monoclinic Ti3SrBa2O9 in Cm, No. 8, substitutional Y impurity at the Ba site, 1 in 4 by optB88-vdW (remark: doubtful: it includes the strain energy of another functional's geometry) => substitutional energy -0.13 eV
tetragonal BiGaPt5 in P4/mmm, No. 123, substitutional Ag impurity at the Bi site, 1 in 4 by r2SCAN+SOC (remark: doubtful: it includes the strain energy of another functional's geometry) => substitutional energy 0.64 eV
tetragonal W2V5Ti in I4/mmm, No. 139, substitutional Zr impurity at the Ti site, 1 in 4 by DFT-PBEsol => substitutional energy 0.70 eV
CdSe in Fm-3m, Zn substituting for Cd, 1 in 16 by DFT-HSE06 => substitutional energy 0.14 eV